Computed values

Pt3Te4(0001) on top of Sn(101) was studied in r2SCAN+rVV10, where its work of separation equals 0.753 J/m², its shortest distance across equals 3.08 Å and its contact potential equals 0.608 eV.

TaSi2 on InAlAs2(110) was studied in r2SCAN with HSE06 band edges (remark: this method failed a lab check: a barrier's change between two contacts on one III–V crystal; this method failed a lab check: a barrier's change between two nitrides or other such compounds on Si or Ge), where its electron barrier equals 0.442 eV and its hole barrier equals 0.918 eV.

BaZnO2 (P3121) was studied in DFT (r2SCAN), where its magnetic moment equals 0.0 μB per atom.

P-6m2 MoC(10-10) on Imma Zn2SnO4(010) [spinel (110)] was studied in r2SCAN+rVV10, where its shortest distance across equals 1.37 Å and its interface dipole equals 0.876 eV.